Simulation summary

Compound; Space group; Functional; Remark; Result
Sr3SnO(100)/GeSe(100), coincidence cell 2; -; r2SCAN+rVV10 with HSE06 band edges; this method failed a lab check: a barrier's change between two metals on one substrate; "electron barrier 0.0412 eV; hole barrier 1.29 eV"
RuS2(100) deposited on In2S3(001); -; r2SCAN+rVV10; -; "work of separation 1.11 J/m²; shortest distance across 2.52 Å; interface dipole -0.0283 eV"
monoclinic Zr6C5; C2/m; r²SCAN; -; "shear modulus 147 GPa; Young's modulus 352 GPa"
Si(100)/KNdTe2(0001) heterojunction, coincidence cell 3; -; r2SCAN+rVV10 with HSE06 band edges; 4f levels left out; "valence offset (film less substrate) 0.424 eV; conduction offset (film less substrate) -0.0496 eV"
Ta(110) deposited on Ba3In2O6(001); -; r2SCAN+rVV10; -; "shortest distance across 1.95 Å; interface dipole 2.51 eV"
Mg(0001) deposited on rhombohedral LaAlO3(10-14), coincidence cell 3; -; r2SCAN+rVV10; -; "shortest distance across 1.96 Å; interface dipole 0.522 eV"
Pd2B(101) deposited on FeAs2(010); -; r2SCAN+rVV10; -; "shortest distance across 2.54 Å; interface dipole 0.263 eV"
Nb4O5(100) deposited on SrMg(110); -; r2SCAN+rVV10; -; "work of separation 2.34 J/m²; shortest distance across 1.97 Å; contact potential 0.967 eV"
bilayer with BN on top of In2Se3-tet; -; r2SCAN+rVV10; -; "binding energy 13.8 meV/Å²; spacing 3.55 Å; interface dipole -0.109 eV"
F-43m BN(110) on F-43m InAs(110); -; r2SCAN+rVV10 with HSE06 band edges; -; "valence offset (film less substrate) -1.91 eV; conduction offset (film less substrate) 3.59 eV"
bilayer with CdBr2 on top of In2Se3-down; -; r2SCAN+rVV10 with HSE06 band edges; -; electron barrier from the lower sheet into the upper 0.470 eV
bilayer with YOBr on top of BiOI; -; HSE06 with r2SCAN's spin-orbit shift; -; "computed lower sheet's gap 2.01 eV; computed upper sheet's gap 5.89 eV"